First-principles data

PBEsol on HSE06 bands with spin–orbit coupling gives HfZrN2O (I4mm) an electron mobility averaged over all directions at 300 K of 183.3 cm²/(V s), a μe in the basal plane at 300 K of 273.9 cm²/(V s), an electron mobility along the c axis at 300 K of 2.103 cm²/(V s), a longitudinal electron mobility (parallel to stress, 300 K) of 273.9 cm²/(V s), an electron mobility μe at 300 K averaged over directions normal to the stress axis of 138.0 cm²/(V s) and a μp at 300 K (isotropic average) of 73.69 cm²/(V s).
r2SCAN+rVV10 gives tetragonal FeK₂GeTe₄ (I-42m) a net magnetization of 0.5 Bohr magnetons per atom.
LDA (VWN) gives cubic CuRhIrSi (F-43m) a density of states within about 0.2 eV of the Fermi energy of 0.349 states/eV per atom and a Fermi-surface average of vF of 6.154 10⁵ m/s.
r²SCAN gives hexagonal SnCuSr (P6₃/mmc) an atomic volume of 27 Å³/atom.